Simulation summary

Compound, Space group, System, Method, Result
SrRu2Ga5, Immm, +3% shear strain between [010] and [100], r2SCAN+rVV10, density of states within about 0.2 eV of the Fermi level 0.504 states/eV per atom
Sc6CoNi, Pmmm, -2.4% uniaxial strain along [010], PBEsol, "density of states within about 0.2 eV of the Fermi level 1.489 states/eV per atom; spin polarisation near the Fermi level 1.15 %; largest spin moment on one atom 0.053 μB; energy relative to the unstrained cell 3.216 meV/atom; uniaxial stress, positive in tension -1.996 GPa"
Cu3Au-type TiIr₃, -, pressurized to 4 GPa, WC, density of states within about 0.2 eV of the Fermi level 0.675 states/eV per atom; mean Fermi velocity 4.896 10⁵ m/s
Au₇Co, "Fm-3m, cubic", constrained to the Ir₇Co lattice, r2SCAN, density of states within about 0.2 eV of the Fermi level 0.311 states/eV per atom; spin polarisation near the Fermi level -16.14 %; elastic constant C11 452.5 GPa; elastic constant C12 397.5 GPa; elastic constant C44 105.2 GPa; largest spin moment on one atom 1.952 μB
Pt2Pd3Cu, P4/mmm, -0.8% uniaxial strain along [100], HSE06, density of states within about 0.2 eV of the Fermi level 0.908 states/eV per atom
TaMoRh8, Cmmm, +2% biaxial strain in the (001) plane, MS-B86bl, density of states within about 0.2 eV of the Fermi level 1.047 states/eV per atom
Sr₂RhCdN, "P4/mmm, tetragonal", +1% [001] uniaxial strain, r2SCAN, "density of states within about 0.2 eV of the Fermi level 0.374 states/eV per atom; energy relative to the unstrained cell 1.466 meV/atom; uniaxial stress, positive in tension 2.191 GPa"
BaIrPtSe₆, "P312, trigonal", -, LDA, density of states within about 0.2 eV of the Fermi level 0.826 states/eV per atom